the reaction CoH(PF3)4* → Co(PF3)4* + H* on Co/Si-terminated CoSi(100) precovered with 5.1 P per nm², 1.56 nm² cell | harmonic transition-state theory on rev-vdW-DF2 (remark: this method missed its lab check on clean surfaces' barriers; the surface itself rearranges) | log10 of the backward rate constant in site⁻¹ s⁻¹ at 300 °C and unit coverages: 9.5
(101) face of α-cristobalite (SiO2) bearing 4.9 single silanols (≡Si–OH) per square nanometre, reaction O-SiH3* + glycol → O-SiH2(OCH2CH2OH)* + H2 (co-reactant's ligand exchange; following O-H* + SiH3(NiPr2) → O-SiH3* + HNiPr2; the grafted Si is bonded to one O of the surface), cell area 1.63 nm² | r²SCAN+rVV10 (remark: not checked against measurements) | ΔE_ads of the pre-reaction complex (negative when bound): -1.09 eV | E(separated products) − E(separated reactants): -1.53 eV | energy of reaction ΔEr at the most favourable site studied (reactants and products both separated): -1.68 eV | pre-desorption reaction energy E_rxn (vs. separated reactants): -1.58 eV | desorption energy of the gaseous byproduct: 0.05 eV
h-boron nitride, Be–vacancy complex (Be_B–V_N), at the measured lattice, charge -1, spin 1/2, about C2v symmetry, nucleus: N with 3 B at 1.44 to 1.45 Å, 4.09 Å from the atom with the most spin, mean of 2 alike | DD-PBE0 on HSE06 geometries | a_iso(¹⁴N): 1.51 MHz | ¹⁴N anisotropic hyperfine constant b (A∥ = a + 2b): 0.40 MHz | ¹⁴N quadrupole coupling constant e²qQ/h: -0.15 MHz | net unpaired spin inside the atomic Voronoi polyhedron: 0.008 electrons
a-SiBCN containing 8 at.% H (Si28B24N54C8H10 cell), reaction B-C + CH3OH → B-OCH3 + H-C of one molecule with one B-C bond, for cleavage of one typical B–C bond of length 1.6 Å, B center bound to 2 N and 1 C, departing C bound to 4 B, angles at C of 108°, 118° and 119° to the bond | transition-state theory on r²SCAN+rVV10 (remark: not checked against measurements; the glass is a bond-switching model; this glass's gap and easiest reactions may be those of defects; may be several orders of magnitude too high; no tunnelling or back reaction) | common logarithm of the rate constant in s⁻¹ at T = 25 °C, given a molecule neighboring the bond: -25.5 | lg r at 25 °C (reaction frequency r per bond in s⁻¹, gas uptake equilibrated at 1 bar): -25.5